Computed values

HISS run on SnZrS3Se in P3m1 finished: calculated bandgap = 1.68 eV
GGA-PBEsol run on WMoTi4C4 in Pm finished: incompressibility = 243 GPa
r2SCAN0 run on ilmenite-type TiNiO3 (remark: not the ground state) finished: calculated bandgap = 5.48 eV
GGA-PBEsol run on InAgSe2O8 in C2/m finished: average volume per atom = 14.7 Å³ per atom
HSE run on GaNiLa2 in P4/mmm finished: calculated bandgap = 0.00 eV
PET-OMat-S+D3(BJ) (machine-learned potential) run on As3PSe6 in Pm, in the unit cell of As3PTe6 (remark: without LO-TO splitting) finished: top zone-centre optical mode = 326 cm^-1
HISS run on ZnPd4La in F-43m finished: DOS near E_F (about ±0.2 eV) = 0.306 states/eV per atom
r²SCAN run on AlPS3Se in P1 (remark: without LO-TO splitting) finished: top zone-centre optical mode = 539 cm^-1
WC run on Al2Co3W in P4/mmm finished: calculated bandgap = 0.00 eV
rVV10 run on TiNbTa2S8 in Pmm2 finished: incompressibility = 51 GPa
GGA-PBEsol run on InLiTe2 in P-3m1 finished: formation energy per atom = -0.52 eV/atom
HSEsol run on V3NbPt4 in I4/mmm finished: average volume per atom = 14.1 Å³ per atom
LDA run on GaIn5AsPSb4 in Cm, +1% uniaxial deformation along [100] finished: strain energy E_s = 0.483 meV atom⁻¹, uniaxial stress σ (positive in tension) = 0.518 GPa
GGA-PBEsol run on TiNb2Mo in F-43m finished: elastic stiffness c44 = 23.59 GPa, Drude ħω_p (rms average over x, y and z) = 7.674 eV, product of resistivity and electron mean free path, averaged over directions = 4.485 10⁻¹⁶ Ω m², Poisson's ratio (Voigt–Reuss–Hill average) = 0.412, longitudinal wave velocity of the polycrystalline aggregate = 5.273 km s⁻¹, transverse sound velocity v_t of the polycrystalline aggregate = 2.041 km s⁻¹
optB88-vdW run on GaMo4C2As in P-6m2 finished: formation energy per atom = -0.12 eV/atom
r2SCAN+rVV10 run on AgCoHf4 in P4/mmm finished: net spin moment = 0.17 μ_B/atom